| compound | symmetry | case | method | remark | result | observed |
|---|---|---|---|---|---|---|
| Th₄GeAs₃ | No. 221 | - | GGA-PBEsol | - | calculated density 9.60 g/cm3; DOS(E_F) 0.54 per eV per atom | - |
| RbLiSiF6 | F-43m | - | r2SCAN meta-GGA | - | ion-clamped dielectric constant 1.90; lowest optical phonon frequency 123 cm^-1; highest Γ-point phonon frequency including LO–TO splitting 784 cm^-1; 1/ε_∞ − 1/ε_0 0.449 | - |
| AgCuS | Cmcm | carriers: electrons | a calculation of masses (PBEsol's bands fitted to HSE06's, with spin-orbit coupling) | - | smallest principal electron effective mass (HSE06) 0.43 mₑ; effective mass m* of electrons along the axis of largest mass from the HSE06 hybrid functional 0.79 mₑ; HSE06 electron DOS mass 0.92 mₑ; assured HSE06 electron DOS effective mass 0.58 mₑ; electron complexity factor (HSE06) 2.0; assured Fermi surface complexity factor for electrons from HSE06 1.3 | - |
| RbK2Ba3P3 | Amm2 | - | r2SCAN+rVV10 | without LO-TO splitting | highest Γ-point phonon frequency 240 cm^-1 | - |
| Pb₃O₄ (lead(II,IV) oxide) | No. 135 | - | r2SCAN meta-GGA | - | electron DOS mass 0.40 mₑ; effective electron mass m_n* in the direction of lowest mass 0.40 mₑ; heaviest principal electron mass 0.45 mₑ; vertical energy gap from the conduction band edge to the next band up 1.10 eV; density of states effective mass of holes m_dh 3.19 mₑ; smallest principal effective mass of holes 1.48 mₑ | - |
| Be₁₃Zr | No. 226 | - | r2SCAN meta-GGA | - | energy width of the hyperbolic regime 0.00 eV; metric chroma (C*) 3; lightness index L* 75; a* -2; CIELAB b* -1; minimum plasma frequency over polarization directions 4.28 eV | - |
| PbNb5Se8 | C2/m | - | r2SCAN meta-GGA | the magnetic order is undecided | maximum local magnetic moment 0.09 Bohr magnetons; magnetization 0.01 T; magnitude of the spin polarization at the Fermi level 10 %; energy of the lowest non-ferromagnetic order relative to the ferromagnetic state 1 meV per magnetic atom | - |
| HgLuSeBr | No. 63 | - | r2SCAN+D4 | - | mean atomic volume 31.3 A^3/atom | - |
| SnBrF | No. 62 | - | r2SCAN+rVV10 | - | mean atomic volume 27.0 A^3/atom | - |
| monoclinic aluminium niobate | No. 12 | - | r2SCAN, of the electrons alone | - | double refraction 0.120; refractive index (RI) 1.975 | - |
| Sr3Ir4Ga4 | I-43m | - | GGA-PBEsol | - | calculated density 9.49 g/cm3; DOS(E_F) 0.56 per eV per atom | - |
| NaB5C | P4mm | - | GW (G0W0@r2SCAN) | - | computed energy gap 2.41 eV | - |
| PdPt3 | Pm-3n | - | GGA-PBE | - | calculated density 17.82 g/cm3; decomposition energy (negative if stable) 259 meV/atom; atomization energy per atom 4.85 eV per atom; DOS(E_F) 1.81 per eV per atom | - |
| ErSeI | No. 59 | - | r2SCAN meta-GGA | - | maximum eigenvalue of the hole effective-mass tensor 0.99 mₑ; density of states effective mass of holes m_dh 1.55 mₑ; energy separation between the highest and second-highest valence bands at the VBM k-point 0.07 eV; minimum VB1–VB2 splitting over states near the VBM 0.00 eV | - |
| Zr₂NCl₂ | No. 164 | - | r2SCAN meta-GGA | - | solar absorptivity of a planar surface 49 %; localised surface plasmon Q factor (−ε_1/ε_2) for 633 nm light 0.00; reflectance at 633 nm 52 %; visible light transmission (VLT) at 10 nm film thickness 62 % | - |
| IrYSi | No. 216 | - | r2SCAN meta-GGA | - | computed energy gap 0.00 eV | IrYSi (Pnma): band gap = 0 eV (a metal, no gap) |